Calculated properties

transition-state theory on ωB97M-V//r2SCAN+rVV10 run on amorphous Si3N4 with surface densities of 4.3 NH2 and 4.3 NH per nm², reaction [C6H5O]* + HfCl4 → Cl* + [C6H5O]HfCl3 at a full inhibitor layer of phenol (bound by phenol → C6H5O* + H*; 1.7 per nm²), 1.16 nm² supercell, gas pressure 10 Pa (remark: not checked against measurements; its edge-sharing tetrahedra may be unusually reactive; one patch of a glass that a learned potential made; the slab has a lower form; with estimated vibrations) finished: common logarithm of the net per-site reaction rate in s⁻¹ at 150 °C, competition from other reactions ignored = -12.3, common logarithm of the net per-site reaction rate in s⁻¹ at 250 °C, competition from other reactions ignored = -7.4, common logarithm of the net per-site reaction rate in s⁻¹ at 350 °C, competition from other reactions ignored = -4.1
rev-vdW-DF2//r2SCAN+rVV10 run on bare (0001) face of ruthenium, reaction Co(iPr-amd)2 → Co(iPr-amd)* + iPr-amd* (Co(iPr-amd)2 = bis(N,N'-diisopropylacetamidinato)cobalt), 1.57 nm² of surface per supercell (remark: r2SCAN+rVV10 missed its lab check on barriers; a higher saddle may lie on the way; crowded by its periodic images; the adsorbed molecule has a nearly broken bond) finished: activation barrier relative to the adsorbed state = 0.40 eV
r2SCAN+rVV10 run on amorphous SiO2 with 4.1 OH per nm², reaction Mo(MeCp)(CO)2(NO) → Mo(MeCp)(CO)(NO)* + CO (Mo(MeCp)(CO)2(NO) = dicarbonyl(methylcyclopentadienyl)(nitrosyl)molybdenum) at a full inhibitor layer of (dimethylamino)trimethylsilane (bound by SiMe3(NMe2) + H* → SiC3H9* + C2H7N; 2.8 per nm²), less one molecule per cell,, 1.45 nm² cell (remark: not checked against measurements; an unconfirmed saddle; one patch of a glass that a learned potential made; the slab has a lower form) finished: energy of the transition state with respect to the separated reactants = 1.06 eV, activation barrier relative to the adsorbed state = 1.78 eV, TS energy on the inhibited surface relative to that on the uninhibited surface, each at its best site = 0.26 eV
transition-state theory on rev-vdW-DF2//r2SCAN+rVV10 run on bare W(110), reaction Si(OH)(OtBu)3 → Si(OH)(OtBu)2* + OtBu* (Si(OH)(OtBu)3 = tris(tert-butoxy)(hydroxy)silane) at a full inhibitor layer of (dimethylamino)trimethylsilane (bound by SiMe3(NMe2) → SiC5H14N* + ½ H2; 2.0 per nm²), less one molecule per cell,, 1.48 nm² cell, gas at 10 Pa (remark: not checked against measurements; an unconfirmed saddle; with estimated vibrations) finished: log10 of the first-order rate constant for reaction of the adsorbed species, in s⁻¹, at 250 °C = -9.2
transition-state theory on optB88-vdW//r2SCAN+rVV10 run on bare (110) face of molybdenum, reaction Ta(NtBu)(NMe2)3 → C10H26N4Ta* + H* (by C-H scission; Ta(NtBu)(NMe2)3 = (tert-butylimido)tris(dimethylamido)tantalum) at a full inhibitor layer of (dimethylamino)trimethylsilane (bound by SiMe3(NMe2) → SiC5H14N* + ½ H2; 2.0 per nm²), 1.54 nm² supercell, gas pressure 10 Pa (remark: not checked against measurements; a product has no bond to the surface, and might desorb; with estimated vibrations) finished: log10 of the rate constant of the reverse reaction in s⁻¹ at 250 °C = 7.2
transition-state theory on rev-vdW-DF2//r2SCAN+rVV10 run on amorphous HfO2 with 6.7 OH per nm², reaction [C8H17O3P]H* + HfCp(NMe2)3 → [C8H17O3P]Hf(C5H5)(NMe2)2* + HNMe2 (HfCp(NMe2)3 = (cyclopentadienyl)tris(dimethylamido)hafnium) at a full inhibitor layer of octylphosphonic acid (bound by OctPO3H2 + OH* → PC8H17O3* + H* + H2O; 5.0 per nm²), less one molecule per cell,, 1.19 nm² cell, gas at 10 Pa (remark: not checked against measurements; from a constrained structure, not a true saddle; one patch of a glass that a learned potential made; the reference layer relaxed to a lower form; with estimated vibrations) finished: Arrhenius activation energy of the reaction from the adsorbed state at 250 °C = 5.25 eV, log10 of the first-order rate constant for reaction of the adsorbed species, in s⁻¹, at 250 °C = -42.5, lg of the reactive collision probability at the surface at 250 °C = -55.7
r2SCAN+rVV10 run on clean c-TaN(100), distorted, reaction HfCp(NMe2)3 → Hf(C5H5)(NMe2)2* + NMe2* (HfCp(NMe2)3 = (cyclopentadienyl)tris(dimethylamido)hafnium), 1.54 nm² of surface per supercell (remark: not checked against measurements; a structure isn't fully relaxed; the ideal slab's distortion is peculiar to this cell) finished: ΔE_rxn (separated reactants → adsorbed products) = -4.27 eV
transition-state theory on r2SCAN+rVV10 run on bare TiN(100), reaction C2F3O2* + H2 → CF3COOH + H* at a full inhibitor layer of CF3COOH (bound by CF3COOH → C2O2F3* + ½ H2; 5.6 per nm²), 1.78 nm² cell, gas at 10 Pa (remark: this method missed its lab check on layers' densities and losses; a higher saddle may lie on the way) finished: Arrhenius activation energy of the reaction from the adsorbed state at 250 °C = 1.62 eV, log10 of the first-order pre-exponential factor for reaction of the adsorbed species in s⁻¹ at 250 °C = 8.8, log10 of the first-order rate constant for reaction of the adsorbed species, in s⁻¹, at 250 °C = -6.8, log10 of the rate constant of the reverse reaction in s⁻¹ at 250 °C = 12.5, lg of the reactive collision probability at the surface at 250 °C = -25.8
transition-state theory on optB88-vdW//r2SCAN+rVV10 run on bare Cu(111), reaction HfCp(NMe2)3 → Hf(C5H5)(NMe2)2* + NMe2* (HfCp(NMe2)3 = (cyclopentadienyl)tris(dimethylamido)hafnium) at a full inhibitor layer of butanoic acid (bound by nPrCOOH → C4H7O2* + ½ H2; 6.1 per nm²), 1.48 nm² cell, gas at 10 Pa (remark: not checked against measurements; a structure isn't fully relaxed; a surface atom is drawn up, over an unknown barrier; from a constrained structure, not a true saddle; its electronic state is in doubt; the final products' energy is unknown; with estimated vibrations) finished: common logarithm of the net per-site reaction rate in s⁻¹ at 150 °C, competition from other reactions ignored = -37.9, common logarithm of the net per-site reaction rate in s⁻¹ at 250 °C, competition from other reactions ignored = -31.7, common logarithm of the net per-site reaction rate in s⁻¹ at 350 °C, competition from other reactions ignored = -27.5
rev-vdW-DF2//r2SCAN+rVV10 run on amorphous WO3 with 4.1 OH per nm² (a model of tungsten's native oxide), reaction C2H5O* + H2O → EtOH + OH* at a full inhibitor layer of ethanol (bound by EtOH + OH* → C2H5O* + H2O; 3.4 per nm²), 1.46 nm² cell (remark: r2SCAN+rVV10 missed its lab check on layers' densities and losses; one patch of a glass that a learned potential made) finished: ΔE_rxn (separated reactants → adsorbed products) = 0.29 eV, ΔEr for non-interacting reactants going to non-interacting products = 0.34 eV, overall reaction energy, separated reactants to separated products (annealed surface) = 0.11 eV, byproduct desorption energy, E_des = 0.05 eV
transition-state theory on optB88-vdW//r2SCAN+rVV10 run on Si(100)-(2×1) with two H per dimer, one on each dimer atom, reaction Ru(acac)2(CO)2 → Ru(acac)(CO)2* + acac* (opening one of the surface's Si-Si bonds; Ru(acac)2(CO)2 = bis(acetylacetonato)dicarbonylruthenium), 2.36 nm² supercell, gas pressure 10 Pa (remark: r2SCAN+rVV10 missed its lab check on sticking probabilities; a higher saddle may lie on the way; a lower path may exist; other bonds change too; the product can fall back, so it assumes a further step that takes 1 s; the saddle may be that of another motion; with estimated vibrations) finished: common logarithm of the net per-site reaction rate in s⁻¹ at 150 °C, competition from other reactions ignored = -15.9, common logarithm of the net per-site reaction rate in s⁻¹ at 250 °C, competition from other reactions ignored = -15.7, common logarithm of the net per-site reaction rate in s⁻¹ at 350 °C, competition from other reactions ignored = -15.6, common logarithm of the net per-site reaction rate in s⁻¹ at 450 °C, competition from other reactions ignored = -15.5